Calculated properties

AgInCr₄Se₈ in F-43m, cubic was studied in r2SCAN fit to orders, Monte Carlo, where its Curie temperature from exchange parameters fitted to energies of magnetic configurations equals 191 K. As measured, Ag0.5In0.5Cr2Se4 (alloy) has a Curie temperature of 50 K.
Within r2SCAN+U fit to orders, Monte Carlo, CrTi₂O₆ in C2/m, monoclinic (transition: Curie) is found to have a Curie temperature from exchange parameters fitted to energies of magnetic configurations of 87 K.
Within r2SCAN+U fit to orders, Monte Carlo, NiFe₂F₆ in C2/m, monoclinic (transition: Curie) is found to have a Curie temperature from exchange parameters fitted to energies of magnetic configurations of 33 K.
Li₂NiFe₃F₁₂ in P2, monoclinic (transition: Curie) was studied in r2SCAN+U fit to orders, Monte Carlo, where its Curie temperature from exchange parameters fitted to energies of magnetic configurations equals 80 K.
vanadium(IV) oxide in P2₁/c, monoclinic (transition: Curie) was studied in r2SCAN+U fit to orders, Monte Carlo, where its Curie temperature from exchange parameters fitted to energies of magnetic configurations equals 138 K.
K₂CrBr₄ in Cmce, orthorhombic was studied in r2SCAN+rVV10 fit to orders, Monte Carlo, where its Curie temperature from exchange parameters fitted to energies of magnetic configurations equals 287 K.
Within r2SCAN+rVV10 fit to orders, Monte Carlo, InCrSe₃ in R3m, rhombohedral is found to have a Curie temperature from exchange parameters fitted to energies of magnetic configurations of 193 K.
lithium pentaferrite in F-43m, cubic (transition: Curie) was studied in r2SCAN+U fit to orders, Monte Carlo, where its Curie temperature from exchange parameters fitted to energies of magnetic configurations equals 372 K. Experimentally, Li0.5Fe2.5O4 (alloy, P4332) has a Curie temperature of 670 °C.
Within r2SCAN+U fit to orders, Monte Carlo, LiMnFe4O8 in C2/m (transition: Curie) is found to have a Curie temperature from exchange parameters fitted to energies of magnetic configurations of 735 K.
Within r2SCAN fit to orders, Monte Carlo, LiCr₂F₆ in Pc, monoclinic (transition: Curie) is found to have a Curie temperature from exchange parameters fitted to energies of magnetic configurations of 84 K.
Within r2SCAN+U fit to orders, Monte Carlo, Ni₂FeSbO₆ in R3, rhombohedral (transition: Curie) is found to have a Curie temperature from exchange parameters fitted to energies of magnetic configurations of 178 K.
Within r2SCAN+U fit to orders, Monte Carlo, iron sesquioxide in Imma, orthorhombic (transition: Curie) is found to have a Curie temperature from exchange parameters fitted to energies of magnetic configurations of 830 K. Experiment gives Fe2O3 (maghemite (γ), inverse spinel, Fd-3m) a Curie temperature of 948 K (obtained by extrapolation).
Within PBE+U fit to orders, Monte Carlo, V₂O₃F in Pc, monoclinic (transition: Curie) is found to have a Curie temperature from exchange parameters fitted to energies of magnetic configurations of 138 K.
Within r2SCAN fit to orders, Monte Carlo, MgCr₂Te₄ in Fd-3m, cubic is found to have a Curie temperature from exchange parameters fitted to energies of magnetic configurations of 177 K.
spinel cadmium selenochromite in Fd-3m, cubic was studied in r2SCAN fit to orders, Monte Carlo, where its Curie temperature from exchange parameters fitted to energies of magnetic configurations equals 169 K. Measurements on it find a Curie temperature of 129.5 K (spinel).
Within r2SCAN+U fit to orders, Monte Carlo, Ba₂MnUO₆ in Fm-3m, cubic is found to have a Curie temperature from exchange parameters fitted to energies of magnetic configurations of 46 K. Measurements on Ba2MnUO6 (Fm-3m) find a Curie temperature of 55 K.
RbPdCrF₆ in Pnma, orthorhombic was studied in r2SCAN+U fit to orders, Monte Carlo, where its Curie temperature from exchange parameters fitted to energies of magnetic configurations equals 73 K.
Mn₂TeO₆ in P2₁2₁2, orthorhombic (transition: Curie) was studied in r2SCAN+U fit to orders, Monte Carlo, where its Curie temperature from exchange parameters fitted to energies of magnetic configurations equals 243 K.
Within r2SCAN+U fit to orders, Monte Carlo, NiCoF₆ in P-1, triclinic is found to have a Curie temperature from exchange parameters fitted to energies of magnetic configurations of 228 K.
NiCrF₆ in R-3, rhombohedral was studied in r2SCAN+U fit to orders, Monte Carlo, where its Curie temperature from exchange parameters fitted to energies of magnetic configurations equals 40 K.
Within r2SCAN+U fit to orders, Monte Carlo, manganese trifluoride in C2/c, monoclinic is found to have a Curie temperature from exchange parameters fitted to energies of magnetic configurations of 144 K.
TlCr5Se8 in C2/m was studied in r2SCAN fit to orders, Monte Carlo, where its Curie temperature from exchange parameters fitted to energies of magnetic configurations equals 150 K.
Within r2SCAN+rVV10 fit to orders, Monte Carlo, AlCrSe₃ in P-3m1, trigonal is found to have a Curie temperature from exchange parameters fitted to energies of magnetic configurations of 300 K.
RbCrF₃ in C2/c, monoclinic (transition: Curie) was studied in r2SCAN+U fit to orders, Monte Carlo, where its Curie temperature from exchange parameters fitted to energies of magnetic configurations equals 76 K.